DFT results

Fr2RaZn3F12 [R-3m] by r2SCAN => mean atoms-in-molecules (AIM) charge on Fr 0.97 e, mean atoms-in-molecules (AIM) charge on Ra 1.78 e, mean atoms-in-molecules (AIM) charge on Zn 1.67 e, mean atoms-in-molecules (AIM) charge on F -0.73 e
ScInCl6 [No. 5] by r2SCAN+rVV10 shifted to the HSE06 gap => absorption threshold for vertical transitions at α = 1 μm⁻¹ 4.95 eV, calculated absorption threshold measured from the band-gap energy 0.11 eV, absorption threshold for vertical transitions at α = 10 μm⁻¹ 5.03 eV, direct optical absorption coefficient α at λ = 589 nm 0.00 per μm, ideal solar cell efficiency for a 0.5 μm thick absorber with direct absorption only 0.0 %
Rb2Hg2PdBr8 [No. 12] by r2SCAN+rVV10 => valence-band separation Ev1 − Ev2 0.05 eV
AgGa2Br8 [No. 12] by r2SCAN+rVV10 => magnetic moment 0.00 Bohr magnetons per atom
BaLa2Cr2O7 [No. 139] by r2SCAN+U => calculated Eg (direct) 2.46 eV
CaPdAl2 [No. 63] by r2SCAN => atomic volume 20.0 Å3/atom
Tl3InO3 [No. 11] by r2SCAN with spin–orbit coupling => spin splitting ΔEVB 0.00 meV, k-linear spin-splitting coefficient of the valence band 0.00 eV Å, conduction-band spin splitting 0.00 meV, k-linear conduction-band spin-splitting coefficient 0.00 eV Å
Hf2Co4Ga3 [No. 12] by r2SCAN => nearest-neighbour Co–Ga distance 2.40 angstrom, nearest-neighbour Hf–Co distance 2.56 angstrom
Sr2CaAg3Bi4 [No. 115] by r2SCAN+rVV10 => EFG tensor eigenvalue Vzz for Sr 1.28 ×10²¹ V/m², ηQ(Sr) 0.67, size of the Sr NMR quadrupolar coupling CQ 9.42 MHz, highest nuclear quadrupole resonance frequency of strontium 1.51 MHz, EFG tensor eigenvalue Vzz for Ca -0.85 ×10²¹ V/m², ηQ(Ca) 0.00
Ti2PtAuAl2 [No. 187] by r2SCAN => elastic shear modulus 67.1 GPa, modulus of elasticity in tension 176 GPa, transverse contraction ratio 0.31, volumetric mass density 9.44 g/cm³, bulk modulus of elasticity 153 GPa, universal anisotropy factor AU 0.39
cubic Laves phase YCo2 [No. 227] by r2SCAN => volumetric mass density 7.44 g/cm³
Fe3Ni3Rh2 [No. 47] by r2SCAN => average Bader volume of Fe 10.5 Å3, average Bader volume of Ni 11.4 Å3, average Bader volume of Rh 15.7 Å3
Sr4EuCl10 [No. 139] by r2SCAN+U => average spin moment per Eu atom including induced moments 6.97 μ_B
Pt4SnSb3 [No. 25] by r2SCAN => calculated Eg^SOC 0.00 eV
GeI2 [No. 186] by r2SCAN+rVV10 => electron effective mass in the ab plane 0.25 m₀, c-axis electron effective mass 1.8 m₀
SrEuAu2P2 [No. 164] by r2SCAN => unsigned on-site spin magnetic moment (Eu, w/ SOC) 6.79 μ_B, total spin magnetic moment with spin-orbit coupling 6.96 μB per formula unit